Calculations on the reaction O-H* + HfCl4 → O-HfCl3* + HCl on silicon (100)-(2×1) surface in which every dimer carries one OH group and one hydrogen atom (OH always on the same side of the row) (lateral cell area: 1.18 nm²) with ωB97M-V//r²SCAN+rVV10 (remark: r2SCAN+rVV10 missed its lab check on barriers) yield an activation barrier (from the adsorbed state) of 0.80 eV and a transition-state energy (relative to the separated reactants) of -0.64 eV.